crystal, case, theory, remark, largest free energy barrier at 25 °C measured from the reactants or any preceding minimum [kJ/mol], log10 of the reaction rate per bond in 1/s from the Eyring equation at 25 °C with 1 M etchant
"breaking of the B-O bond in a cluster model of B2O3, B(OH)2-OB(OH)2, on reaction with HF2⁻ in the aqueous phase", "microsolvated by 3 extra waters, 1 mol/L etchant, associative route", r²SCAN-D4/SMD//B3LYP-D4, this method missed its lab check, 34.7, 6.7